Computed values

Ba1 Pt1 Sn3 in No. 42; MS-PBEl; D(E) averaged from about 0.4 eV below to about 0.4 eV above EF: 0.360 states/eV per atom
Al3 Co4 Ni1 in No. 65; PBEsol (remark: doubtful: the cell and its end members may not have kept one structure); mixing energy relative to Co₅Al₃ and Ni₅Al₃ in the Cmmm structure: 8.436 meV per atom
Pt12 Sc3 Ta1 in No. 123, neutral oxygen at an interstitial site, 32-atom cell, from the pure elements; r²SCAN; formation energy E_f: 1.00 eV
Cd5 S1 Se4 in No. 8; r²SCAN; cell volume per atom: 28.2 A^3/atom
Au1 Ga2 La1 in No. 166, silicon incorporated on the gallium sublattice, 1 in 16; r²SCAN; length of lattice vector a: 4.342 Å; c-axis lattice parameter: 16.26 Å; ⟨d⟩ from the doped site to its 10 NNs: 2.945 Å; volume change per atom: -0.382 %
C2 Nb5 in No. 2; r2SCAN+D3(BJ); D(E) averaged from about 0.4 eV below to about 0.4 eV above EF: 0.585 states/eV per atom
Hf3 S4 Se4 Ti1 in No. 8; PET-OMAD-S+D3(BJ) (machine-learned potential); lowest optical phonon frequency at Γ (imaginary shown as negative): 47.75 cm⁻¹
Al1 As4 Ga10 In1 P8 in No. 8; r²SCAN; cell volume per atom: 21.5 A^3/atom
Ni1 Pb1 Th1(110) slab in No. 216, 9.3 Å film; TM; ionization potential (IP): 3.49 eV
Ag1 Al2 Li1 S4 in No. 82, arsenic incorporated on the sulfur sublattice, 1 in 16; HSE06; calculated largest gap near EF: 1.830 eV; calculated HOMO-LUMO energy gap ΔEHL: 1.234 eV; net spin magnetisation per cell: 1 μ_B; largest atomic spin magnetic moment: 0.356 μ_B
Ga1 Hf4 N2 Zn1 in No. 187, mercury incorporated on the zinc sublattice, 1 in 4; HSE06; D(E) averaged from about 0.4 eV below to about 0.4 eV above EF: 0.248 states/eV per atom
Mg1 O6 Si2 Sn1 in No. 146, sheet, 2 layers; r2SCAN+rVV10 (remark: doubtful); ionization potential (IP): 3.68 eV
C2 N2 Ni1 S2 in No. 12, platinum incorporated on the nickel sublattice, 1 in 4; PBEsol+DMFT; maximum PM-phase persistent d-shell moment: 1.762 μ_B; largest instantaneous d-shell magnetic moment: 1.844 μ_B
Ga2 In3 Te5(110) slab in No. 139, 9.1 Å film; LDA; vacuum work function: 4.98 eV
AgIn3 in P-6m2, (11-20) surface, 9.7 Å film; PBEsol+D3(BJ) (remark: doubtful: it includes the strain energy of another functional's geometry); surface formation energy: 0.78 J/m²
La3 P2 Rh9 in No. 164, arsenic incorporated on the phosphorus sublattice, 1 in 4; HSE06; D(E) averaged from about 0.4 eV below to about 0.4 eV above EF: 0.509 states/eV per atom